According to transition-state theory on r2SCAN+rVV10, Mo(CO)6 adsorbed on α-cristobalite SiO2(101) with 4.9 Si-H per nm² (1.63 nm² cell, gas at 10 Pa) (remark: not checked against measurements) has a log10 of the equilibrium fractional coverage by the intact molecule, ignoring reactions (250 °C) of -9.5.

According to transition-state theory on HSE06-D3(BJ)//r2SCAN+rVV10, (cyclopentadienyl)tris(dimethylamido)hafnium adsorbed on Si(100)-(2×1), with one NH2 and one H on each dimer, and every NH2 on the same side of the row (1.18 nm² cell, gas at 10 Pa) (remark: not checked against measurements) has a log10 of the equilibrium fractional coverage by the intact molecule, ignoring reactions (250 °C) of -8.4.

According to transition-state theory on rev-vdW-DF2//r2SCAN+rVV10, HfCl4 adsorbed on a full inhibitor layer of phenylphosphonic acid (bound by PhPO3H2 + OH* → PC6H5O3* + H* + H2O; 3.3 per nm²) on amorphous HfO₂ film surface with an areal OH density of 6.7/nm² (1.19 nm² surface unit cell, gas-phase pressure of 10 Pa) (remark: not checked against measurements; it binds more strongly between the inhibitors; one patch of a glass that a learned potential made; rates may be too high at low temperature; with estimated vibrations) has a log10 of the equilibrium fractional coverage by the intact molecule, ignoring reactions (250 °C) of -6.6.

At the transition-state theory on rev-vdW-DF2//r2SCAN+rVV10 level, SiH3(NSi2H6) adsorbed on a full inhibitor layer of butanethiol (bound by BuSH → C4H9S* + ½ H2; 6.1 per nm²), less one molecule per cell, on clean Cu(111) (1.48 nm² surface unit cell, gas-phase pressure of 10 Pa) (remark: not checked against measurements; with estimated vibrations) shows a log10 of the equilibrium fractional coverage by the intact molecule, ignoring reactions (250 °C) of -8.9.

At the transition-state theory on r2SCAN+rVV10 level, (benzene)(1,3-cyclohexadiene)ruthenium adsorbed on bare (001) face of TiSi₂ in the C54 structure (Strukturbericht notation) (1.57 nm² surface unit cell, gas-phase pressure of 10 Pa) (remark: not checked against measurements; the adsorbed molecule has a nearly broken bond; the slab has a lower form) shows a log10 of the equilibrium fractional coverage by the intact molecule, ignoring reactions (250 °C) of 0.0.

According to transition-state theory on optB88-vdW//r2SCAN+rVV10, RuO4 adsorbed on a full inhibitor layer of hexafluoroacetylacetone (enol) (bound by Hhfac → C5HO2F6* + ½ H2; 2.8 per nm²), less one molecule per cell, on bare TiN(100) slab (1.78 nm² surface unit cell, gas-phase pressure of 10 Pa) (remark: not checked against measurements; its electronic state is in doubt; with estimated vibrations) has a log10 of the equilibrium fractional coverage by the intact molecule, ignoring reactions (250 °C) of 0.0.

According to transition-state theory on optB88-vdW//r2SCAN+rVV10, H2O adsorbed on a full inhibitor layer of 1-hexyne (bound by BuCCH → C6H9* + ½ H2; 5.4 per nm²) on clean W(110) (1.48 nm² surface unit cell, gas-phase pressure of 10 Pa) (remark: r2SCAN+rVV10 missed its lab check on layers' densities and losses) has a log10 of the equilibrium fractional coverage by the intact molecule, ignoring reactions (250 °C) of -7.3.

According to transition-state theory on optB88-vdW//r2SCAN+rVV10, MoCl5 adsorbed on a full inhibitor layer of ethanol (bound by EtOH + OH* → C2H5O* + H2O; 4.5 per nm²), less one molecule per cell, on monoclinic ZrO₂(1̄11), hydroxylated (4.5 bridging OH per nm²) (1.33 nm² surface unit cell, gas-phase pressure of 10 Pa) (remark: not checked against measurements; with estimated vibrations) has a log10 of the equilibrium fractional coverage by the intact molecule, ignoring reactions (400 °C) of -1.4.

At the transition-state theory on HSE06-D3(BJ)//r2SCAN+rVV10 level, H2 adsorbed on AlN(0001), with NH2 on three in four of the top Al atoms and NH3 on the rest, carrying the product of RuCpEt(CO)2 → Ru(C5H5)Et(CO)* + CO (1.00 nm² surface unit cell, gas-phase pressure of 10 Pa) (remark: not checked against measurements; the polar slab has an unscreened field; the precursor's own reaction is doubtful) shows a log10 of the equilibrium fractional coverage by the intact molecule, ignoring reactions (250 °C) of -7.0.

According to transition-state theory on r2SCAN+rVV10, bis(ethylcyclopentadienyl)ruthenium adsorbed on a full inhibitor layer of butanethiol (bound by BuSH → C4H9S* + ½ H2; 5.7 per nm²) on Ru(0001), with a quarter layer of O in hcp hollows (2×2) (1.76 nm² cell, gas at 10 Pa) (remark: not checked against measurements; with estimated vibrations) has a log10 of the equilibrium fractional coverage by the intact molecule, ignoring reactions (250 °C) of -9.9.

At the transition-state theory on optB88-vdW//r2SCAN+rVV10 level, HfCl4 adsorbed on a full inhibitor layer of (dimethylamino)trimethylsilane (bound by SiMe3(NMe2) + H* → SiC3H9* + C2H7N; 2.8 per nm²), less one molecule per cell, on wurtzite CoO(0001) with 5.7 bridging OH per nm² (a model of cobalt's native oxide) (1.40 nm² cell, gas at 10 Pa) (remark: not checked against measurements; this method nearly closes the oxide's gap; with estimated vibrations) shows a log10 of the equilibrium fractional coverage by the intact molecule, ignoring reactions (250 °C) of 0.0.

According to transition-state theory on rev-vdW-DF2//r2SCAN+rVV10, MoO2Cl2 adsorbed on a full inhibitor layer of (dimethylamino)trimethylsilane (bound by SiMe3(NMe2) → SiC4H12N* + CH3*; 1.1 per nm²) on bare W-terminated (0001) surface of WC (0.88 nm² surface unit cell, gas-phase pressure of 10 Pa) (remark: not checked against measurements; with estimated vibrations) has a log10 of the equilibrium fractional coverage by the intact molecule, ignoring reactions (400 °C) of 0.0.